| formula | system | theory | remark | log10(k∞/cm³ molecule⁻¹ s⁻¹) at 100 °C | log10(k∞/cm³ molecule⁻¹ s⁻¹) at 200 °C | log10(k∞/cm³ molecule⁻¹ s⁻¹) at 300 °C | log10(k∞/cm³ molecule⁻¹ s⁻¹) at 400 °C |
|---|---|---|---|---|---|---|---|
| gas-phase reaction H2O + cyclo[OSiH2OSiH2] → HOSiH2OSiH2OH | second reactant: a molecular model of a siloxane ring of two Si; surface modeled: silica | transition-state theory with Eckart tunneling on PW6B95-D3(BJ)//ωB97X-D3(BJ) | not checked against measurements | -19.7 | -18.3 | -17.3 | -16.6 |
| ligand redistribution SiH2I2(g) + SiH3N(CH3)2(g) → SiHI2N(CH3)2(g) + SiH4(g) | - | transition-state theory with Eckart tunneling on CCSD(T)//ωB97X-D3(BJ) | not checked against measurements; part of the path wasn't followed, so the barrier may be higher; its basis overbinds saddles with such heavy atoms, so the barrier is probably too low | -26.5 | -24.3 | -22.8 | -21.8 |